Simulation summary

Calculations on the reaction O-Zr(C5H5)(NMe2)2* + H2 → O-ZrH(C5H5)(NMe2)* + HNMe2 (co-reactant's ligand exchange; following O-H* + ZrCp(NMe2)3 → O-Zr(C5H5)(NMe2)2* + HNMe2; the grafted Zr is bonded to one O of the surface) on hydroxylated α-cristobalite SiO2(101) (single silanols, 4.9 OH/nm²) (1.63 nm² supercell) with RPBE//r2SCAN+rVV10 (remark: r2SCAN+rVV10 missed its lab check on barriers) yield a transition-state energy above the adsorbed reactants of 1.26 eV and a transition-state energy relative to the separated reactants of 1.36 eV.